crystal; space group; system; theory; remark; result
O⁺ fragment ion production via e⁻ + RuOI → RuI + O⁺ + 2e⁻ in the gas phase; -; -; B2GP-PLYP-D3(BJ)//ωB97X-D3(BJ); "not checked against measurements; a ground state's spin is unsure"; thermochemical onset at 0 K 18.56 eV
β-Si3N4(0001) surface with OH and NH densities of 6.0 and 6.0 nm⁻², respectively; -; reaction O-H* + HfCp(OMe)3 → O-Hf(OMe)3* + CpH (HfCp(OMe)3 = (cyclopentadienyl)trimethoxohafnium), 1.50 nm² surface unit cell; rev-vdW-DF2//r2SCAN+rVV10; "not checked against measurements; the slab has a lower form"; "energy change of reaction from isolated reactants to adsorbed products -0.67 eV; reaction energy between isolated reactants and isolated products -0.39 eV; energy of the separated products relative to the separated reactants, with surface annealing -0.56 eV; gaseous product desorption energy 0.27 eV"
EtOH adsorbed on W(110), with half a layer of O in threefold hollows (2×1); -; coverage 0.88 per nm², intact; r2SCAN+rVV10; -; "shortest adsorbate–surface O–W distance 2.36 Å; largest change in carbon-oxygen bond length on adsorption 0.046 Å; largest change in oxygen-hydrogen bond length on adsorption 0.013 Å"
the gas-phase reaction TiEt4 + NH3 → TiEt3(NH2) + C2H6; -; -; PBE0-D3(BJ); "not checked against measurements; the barrier from the reactants' complex may be much higher"; "single-step enthalpy barrier at 298 K from separated reactants 37.0 kJ/mol; entropic term ΔS‡ of the one-step barrier at 298 K and 1 bar, measured from separated reactants -182 J/(mol K)"
carbon interstitial impurity at the Σ3 (111)[1-10] symmetric tilt grain boundary of CsCl-type NiAl; -; areal solute density 1/0.57 nm⁻²; PBEsol; not checked against measurements; Rice-Wang strengthening energy per solute atom (positive = strengthening, negative = embrittling), solute in its most stable site on either fracture surface -0.26 eV
vacancy-compensated Be-doped HfO2 in the antipolar Pbca structure, 9.38% Be on cation sites, 4.69% V_O on O sites; -; unstressed, disorder represented by a single Hf29Be3O61 quasirandom cell; r2SCAN+rVV10; "not checked against measurements; the polar phase is strongly distorted; a more distorted form of the stress-free polar phase is lower"; energy above the polar orthorhombic phase (Pca2_1) -11.8 meV per formula unit
Ruddlesden-Popper Sr3Ti2O7; -; (001) film at -2% biaxial strain, space group Ccce, the ideal Ruddlesden-Popper cell's axes a ≤ b, single domain at 0 K and fixed strain; r2SCAN+rVV10 with PBEsol's Born charges and ε∞; this method missed its lab check; "through-thickness large-signal dielectric constant κ for a ±1 MV/cm field swing 34.6; electric-field-induced polarisation normal to the film plane at 1 MV/cm 2.98 μC/cm²; out-of-plane W_st at 1 MV/cm 1.49 J/cm³"
isolated Zr⁰–Tc⁰ atom pair; -; most stable electronic state found; scalar-relativistic r2SCAN; -; "energy spacing of the two most stable electronic configurations identified at an interatomic distance of 0.3 Å 0.69 eV; energy spacing of the two most stable electronic configurations identified at an interatomic distance of 0.4 Å 0.76 eV; energy spacing of the two most stable electronic configurations identified at an interatomic distance of 0.45 Å 0.11 eV; energy spacing of the two most stable electronic configurations identified at an interatomic distance of 0.5 Å 0.71 eV; energy spacing of the two most stable electronic configurations identified at an interatomic distance of 0.6 Å 0.61 eV; energy spacing of the two most stable electronic configurations identified at an interatomic distance of 0.7 Å 0.54 eV"
interstitially incorporated H2 molecule in amorphous-phase InGaZnO4; -; void-adjacent site average; HSE06 (relaxed in HSE06) + transition-state theory with r2SCAN prefactors; "a learned potential made the glass; not checked against measurements"; "log10 of the lowest-barrier hop rate per second for H2 migration, charge 0, at 100 °C -0.8; log10 of the lowest-barrier hop rate per second for H2 migration, charge 0, at 250 °C 3.0; log10 of the lowest-barrier hop rate per second for H2 migration, charge 0, at 400 °C 5.1"
exchange reaction SiF4(g) + AlH3(g) → SiHF3(g) + AlH2F(g); -; -; transition-state theory with Eckart tunneling on PBE0-D3(BJ)//ωB97X-D3(BJ); "not checked against measurements; overstated, as the saddle lies below the reactants"; "log10 k at 100 °C (high-pressure limit, k in cm³ molecule⁻¹ s⁻¹) -11.9; log10 k at 200 °C (high-pressure limit, k in cm³ molecule⁻¹ s⁻¹) -12.1; log10 k at 300 °C (high-pressure limit, k in cm³ molecule⁻¹ s⁻¹) -12.2; log10 k at 400 °C (high-pressure limit, k in cm³ molecule⁻¹ s⁻¹) -12.2"
β-Ga2O3; C2/m; C on O's site next to F on O's site, in its lowest form at each charge; HSE06; not checked against measurements; "relaxation volume (charge state -1, electron reservoir at the VBM) 12.4 Å^3; Ω_rel for q = -1 with E_F at the conduction-band minimum 5.0 Å^3; strain derivative of the defect formation energy, dE_f/dε, for biaxial tension in the (001) plane, q = -1, E_F at the VBM -224 meV/%; formation energy change per unit tensile strain under [100] uniaxial stress, q = -1, E_F at the valence band maximum -67 meV/%"
Si(100)-(2×1), with one NH2 and one H on each dimer, and every NH2 on the same side of the row; -; reaction Si-H* + aniline → Si-NHPh* + H2, 1.18 nm² cell; r2SCAN+rVV10; this method missed its lab check on barriers; "barrier height measured from the adsorbed state 1.98 eV; TS energy relative to separated reactants 1.32 eV"
nitrided SiO2 on Si0.75Ge0.25(110) strained to Si; -; "Ge atom (bonded to 3 Si at 2.38 to 2.40 Å and 1 Ge at 2.44 Å; 6.6 Å into the Si0.75Ge0.25 from the interface) in a stack"; HSE06 ΔSCF; "atoms' shifts narrowly missed their lab check; one small model of the interface"; Ge 2p chemical shift from the average binding energy in the bulk-like region of the Si0.75Ge0.25 0.02 eV
bixbyite In2O3; -; Ga_In, charge +1, spin 1/2, on the In site with 6 O at a mean 2.18 Å, about C1 symmetry, nucleus: In with 6 O at 2.11 to 2.26 Å, 4.81 Å from the atom with the most spin; PBEsol on HSE06 geometries; the isotropic part lacks core polarization; "A_iso(¹¹⁵In) -44.8 MHz; ¹¹⁵In dipolar hyperfine coupling T (A∥ = A_iso + 2T) 1.52 MHz"
MnP-type IrSi; Pnma; r2SCAN-optimized geometry with lattice parameters b < a < c; r2SCAN + Boltzmann transport with a constant mean free path; "not checked against measurements; the lattice has imaginary phonons at 295 K in one or more functionals"; "transverse orbital magnetoresistance ratio averaged over three axes for field times mean free path of 100 T nm 0.97 %; transverse orbital magnetoresistance ratio averaged over three axes for field times mean free path of 1000 T nm 29 %; three-axis-averaged longitudinal orbital magnetoresistance at Bλ = 100 T·nm 0.29 %; three-axis-averaged longitudinal orbital magnetoresistance at Bλ = 1000 T·nm 9.0 %"
the reaction CH3CHCH2* → CH2CHCH2* + H* on Ir(111); -; -; harmonic transition-state theory on r2SCAN+rVV10//rev-vdW-DF2; the same calculation in rev-vdW-DF2 missed its lab check on barriers; "log10(k_1/s⁻¹), forward step, T = 200 °C 9.1; log10(k_1/s⁻¹), forward step, T = 300 °C 9.7; log10(k_1/s⁻¹), forward step, T = 400 °C 10.2; log10 k_b (s⁻¹ per site, unit coverages) at 300 °C 4.1; log10 of the reactive uptake coefficient per gas-surface collision at T = 300 °C 0.0"
bare Ru(0001) surface; -; "reaction Et* + H* → C2H6 (ligand's removal by adsorbed hydrogen; following C2H6 → Et* + H*), surface cell area 1.01 nm²"; rev-vdW-DF2//r2SCAN+rVV10; not checked against measurements; "reaction energy to the separated products 0.52 eV; reaction energy, final state = products on the surface before desorption 0.27 eV; ΔE_des of the gaseous product 0.25 eV"
BBB(ads) → B2(ads) + B(ads) on Si-terminated PtSi(011) (axes b < a < c); -; -; optB88-vdW//rev-vdW-DF2; "the same calculation in rev-vdW-DF2 missed its lab check; the surface itself rearranges"; intrinsic activation energy of the surface step, from the adsorbed reactant 1.20 eV
Nb_Mo-V_Te defect pair in a free-standing 2H-MoTe2 monolayer; -; -; HSE06; such sites, shapes and spins missed their lab check; "nearest-neighbour Nb–Te distance in charge state +1 2.69 Å; Bader charge on Nb (q = +1) 1.15 e; net spin magnetic moment (q = 0) 1 μ_B; nearest-neighbour Nb–Te distance in charge state 0 2.72 Å; Bader charge on Nb (q = 0) 1.10 e; net spin magnetic moment (q = -1) 0.0 μ_B"
the reaction Ti(CH3NCH2)(N(CH3)2)Cl2* → Ti(N(CH3)2)Cl2* + CH3NCH2* on N/Ti-terminated TiN(100); -; -; optB88-vdW//rev-vdW-DF2; this method puts whole depositions too far uphill; reaction energy at infinite separation of the adsorbed species 1.05 eV
gas-phase dissociative ionization e⁻ + AlMe(NEt2) → Al(NEt2) + CH3⁺ + 2 e⁻; -; -; PBE0-D3(BJ)//ωB97X-D3(BJ); not checked against measurements; thermochemical onset at 0 K 11.73 eV
MoO2I2* + Si* → MoO2I* + SiI* step on the (110) surface of Mo; -; -; r2SCAN+rVV10//rev-vdW-DF2; "this method puts whole depositions too far uphill; a bond is so stretched that an adsorbate may be little more than its pieces"; reaction energy at infinite separation of the adsorbed species 1.07 eV
amorphous mixed oxide of indium, gallium and zinc in the atomic proportions 1:2:1; -; "O atom (bonded to 3 In and 1 Ga; to 2 In and 1 Ga without the defect; 2.94 Å from the defect) at an O vacancy holding one H (charge +1; as H on metal; the missing O was bonded to 1 In and 2 Ga; nearest metals Ga at 1.8 Å, In at 1.9 Å, Ga at 2.2 Å, Ga at 3.6 Å and Ga at 3.7 Å)"; r²SCAN; "not checked against measurements; a learned potential made the glass; includes a lasting rearrangement of the glass; without the cell's charged background, about 0.2 eV higher per unit of positive charge; with the core hole its sign may differ"; "O 1s binding energy shift without final-state effects, relative to the O average in the defect-free film -0.16 eV; initial-state O 1s core-level binding energy shift relative to the same atom in the defect-free structure -0.03 eV"
polar orthorhombic (Pca21) Hf0.5Zr0.5O2; -; clamped to the polar phase's (001) plane at +2% biaxial strain, in its own lowest orientation, one quasi-random Hf16Zr16O64 cell; LDA; not checked against measurements; energy difference from the polar Pca2_1 film, E − E_film(Pca2_1) -10.4 meV per formula unit